First-principles data

## NaNbO₃ (space group Amm2)
GW (G0W0 from PBE) results
computed energy gap: 3.43 eV
experimental value: NaNbO3 (Pbcm): band gap = 3.4 eV (photoconductivity)